DFT results

| Formula | Case | Theory | Result |
|---|---|---|---|
| gas-phase reaction ZnMe(OiPr) → ZnHMe + Me2CO | - | PBE0-D3(BJ) | imaginary frequency of the transition state (absolute value) 552 1/cm; breaking C-H bond length in the transition state 1.680 Å; breaking Zn-O bond length in the transition state 2.036 Å; forming Zn-H bond length in the transition state 1.645 Å |
| gas-phase reaction ZrEt4 + NH3 → ZrEt3(NH2) + C2H6 | - | PBE0-D3(BJ) | imaginary frequency of the transition state (absolute value) 1324 1/cm; breaking N-H bond length in the transition state 1.306 Å; breaking Zr-C bond length in the transition state 2.500 Å; forming C-H bond length in the transition state 1.421 Å; forming Zr-N bond length in the transition state 2.230 Å |
| the gas-phase reaction GaH2(OEt) → GaH3 + MeCHO | - | PBE0-D3(BJ) | imaginary frequency of the transition state (absolute value) 461 1/cm; breaking C-H bond length in the transition state 1.840 Å; breaking Ga-O bond length in the transition state 2.065 Å; forming Ga-H bond length in the transition state 1.646 Å |
| gas-phase reaction Hf(NMe2)3(OMe) → HfH(NMe2)3 + HCHO | - | PBE0-D3(BJ) | imaginary frequency of the transition state (absolute value) 207 1/cm; breaking C-H bond length in the transition state 2.474 Å; breaking Hf-O bond length in the transition state 2.609 Å; forming Hf-H bond length in the transition state 1.906 Å |
| gas-phase reaction TiH4 + H2O → TiH3(OH) + H2 | - | PBE0-D3(BJ) | imaginary frequency of the transition state (absolute value) 1011 1/cm; breaking O-H bond length in the transition state 1.149 Å; breaking Ti-H bond length in the transition state 1.830 Å; transition-state H-H bond length (bond being formed) 1.142 Å; forming Ti-O bond length in the transition state 2.002 Å |
| the gas-phase reaction Sc(Me-amd)Cp2 → Sc(CH3NC(CH2)NCH3)Cp + CpH | Me-amd: N,N'-dimethylacetamidinate | PBE0-D3(BJ) | magnitude of the imaginary frequency at the transition state 667 1/cm; C-H bond length in the transition state (breaking bond) 1.688 Å; Sc-C bond length in the transition state (breaking bond) 3.131 Å; C-H bond length in the transition state (forming bond) 1.262 Å |
| gas-phase reaction WHF4 → WF3 + HF | - | PBE0-D3(BJ) | imaginary frequency of the transition state (absolute value) 905 1/cm; breaking W-H bond length in the transition state 1.879 Å; breaking W-F bond length in the transition state 2.131 Å; forming F-H bond length in the transition state 1.113 Å |
| gas-phase reaction SiH2(NHtBu)2 + HF → SiH2F(NHtBu) + tBuNH2 | - | PBE0-D3(BJ) | imaginary frequency of the transition state (absolute value) 387 1/cm; breaking F-H bond length in the transition state 1.297 Å; breaking Si-N bond length in the transition state 1.851 Å; forming N-H bond length in the transition state 1.147 Å; forming Si-F bond length in the transition state 2.318 Å |